Task: estimate the r²SCAN with HSE06 band edges result for phosphorus at the silicon position in BaY2Si2O7F2 [P-1] (2i site, fractional coordinates 0.37, 0.75, 0.57, growth regime where this defect forms most readily).
Answer: formation energy with Fermi level in mid gap 0.20 eV

Task: estimate the r²SCAN+rVV10 result for In2TeSe [P-6m2].
Answer: energy above hull 19 meV/atom, cohesive energy 3.15 eV/atom, density 5.58 g/cm³ and formation energy with spin-orbit coupling -0.525 eV/atom

Task: estimate the r²SCAN+rVV10 with HSE06 band edges result for Mg vacancy in Mg2CdTe3 [Cc] (site 4a at 0 0.08 0, in the growth that favours it most) (remark: further charges may be stable).
Answer: formation energy with Fermi level in mid gap 1.38 eV

Q: What does r²SCAN give for a BaP8(1 0 0) slab [P-1] (terminated by P over P, from the bulk band edges)?
A: The electron affinity is 3.66 eV.

Task: estimate the HSE result for a complex of beryllium at the gallium position and beryllium at the gallium position in alpha-gallium mononitride.
Answer: transition level above valence band (-1/-2) 1.24 eV and transition level below conduction band (-1/-2) 1.96 eV

Task: estimate the r²SCAN+rVV10 with HSE06 band edges result for the tellurium vacancy in BaTeS3 [Pnma].
Answer: transition level above valence band (+2/+1) 0.39 eV, transition level below conduction band (+2/+1) 2.29 eV, transition level above valence band (+1/0) 0.79 eV, transition level below conduction band (+1/0) 1.90 eV, transition level above valence band (0/-2) 1.92 eV and transition level below conduction band (0/-2) 0.76 eV

Task: estimate the r²SCAN result for a Sr2Pd(1 0 0) slab [Pnma] (terminated by Sr over Sr).
Answer: outer atoms move out from slab middle (Sr) -0.25 Å

Q: What does r²SCAN+rVV10 give for a lanthanum diantimonide(1 1 0) slab [Cmce] (terminated by LaSb (out of LaSb2) over Sb (out of LaSb2) and LaSb2)?
A: The tensile surface stress averaged over directions is 1.1 N/m.

Q: What does r²SCAN with HSE06 band edges give for Pm on Bi's site in AgBi3O2(PO4)2 [P1] (site 1a at 0.43 0.19 0.73, in equilibrium with the phases into which the crystal would decompose) (remark: further charges may be stable)?
A: The formation energy with Fermi level in mid gap is 0.30 eV.

Q: What does r²SCAN+rVV10 give for a GaAlSb2(1 0 1) slab [I-42d] (terminated by half a layer of Sb over Ga, Sb and Al)?
A: The empty surface states below conduction bottom is 0.48 eV and the tensile surface stress averaged over directions is 1.6 N/m.

Q: What does HSE give for tungsten at the antimony position in Mg4Sb2O9 [P-3c1] (remark: further charges may be stable)?
A: The transition level above valence band (+1/0) is 4.00 eV and the transition level below conduction band (+1/0) is 0.82 eV.

Task: estimate the r²SCAN with HSE06 band edges result for the magnesium vacancy in karrooite (magnesium dititanate) [Cmcm] (at the defect's most favorable μ limit).
Answer: formation energy with Fermi level at valence band top (charge +3) -0.05 eV, formation energy with Fermi level at valence band top (charge +2) 0.92 eV, formation energy with Fermi level at valence band top (charge +1) 2.11 eV and formation energy with Fermi level at valence band top (charge -2) 6.80 eV

Task: estimate the HSE result for S on Cd's site in Cd4BeS5 [I-4] (remark: further charges may be stable).
Answer: transition level above valence band (0/-2) 2.05 eV and transition level below conduction band (0/-2) 0.54 eV

Task: estimate the r²SCAN result for a Nowotny–Juza LiCdAs(1 0 0) slab (terminated by half a layer of LiCd over As).
Answer: outer atoms move out from slab middle (Li) -0.22 Å and outer atoms move out from slab middle (Cd) -1.28 Å

Task: estimate the r²SCAN with HSE06 band edges result for the magnesium vacancy in Mg2ZnO3 [Cmc2_1] (at the defect's most favorable μ limit).
Answer: formation energy with Fermi level at valence band top (charge +2) 3.23 eV, formation energy with Fermi level at valence band top (charge +1) 3.97 eV, formation energy with Fermi level at valence band top (charge -1) 5.51 eV and formation energy with Fermi level at valence band top (charge -2) 8.23 eV

Q: What does r²SCAN+U give for a cubic perovskite potassium trifluoromanganate(2 1 0) slab (terminated by half a layer of KF over MnF2, from the bulk band edges)?
A: The electron affinity is 0.57 eV.

Q: What does r²SCAN+rVV10 with HSE06 band edges give for vanadium at the scandium position in BiScTe3 [R3m]?
A: The emission width at 300 K (electron capture at charge 0) is 0.21 eV.

Q: What does r²SCAN with HSE06 band edges give for O vacancy in Zn3BeO4 [Pmn21] (site 4b at 0.22 0.68 0.6, in the growth that favours it most) (remark: further charges may be stable)?
A: The formation energy with Fermi level at valence band top (charge +2) is -2.73 eV, the formation energy with Fermi level at valence band top (charge +1) is -0.62 eV and the formation energy with Fermi level at valence band top (charge 0) is 1.05 eV.

Q: What does r²SCAN+rVV10 give for a MgIn2Se2S2(0001) slab [R-3m] (terminated by Se over In, from the bulk band edges)?
A: The ionization potential is 6.01 eV.

Task: estimate the r²SCAN+rVV10 with HSE06 band edges result for fluorine at the sulfur position in Tl2SiS3 [P-1] (2i site, fractional coordinates 0.3, 0.75, 0.6, growth regime where this defect forms most readily).
Answer: formation energy with Fermi level in mid gap 0.40 eV

Q: What does r²SCAN+rVV10 give for an Al2BiAs(1 0 1) slab [I-42d] (terminated by half a layer of Bi over Al)?
A: The mean surface energy is 0.98 J/m², the filled surface states above valence top is 0.46 eV, the empty surface states below conduction bottom is 0.50 eV and the mean tensile surface stress averaged over directions is 1.0 N/m.

Task: estimate the r²SCAN result for a potassium hydrogen phosphoramidate(0 1 1) slab [P2_1/c] (terminated by O over OH).
Answer: outer atoms move out from slab middle (O) -0.06 Å

Q: What does HSE give for an oxygen divacancy in cubic yttrium sesquioxide (remark: shallow levels aren't counted)?
A: The highest stable charge is 4 e and the lowest stable charge is -1 e.

Q: What does r²SCAN+rVV10 give for the (041) surface of Sr5Al2As6 [Pbam] (ending in Al over As)?
A: The work function is 3.82 eV.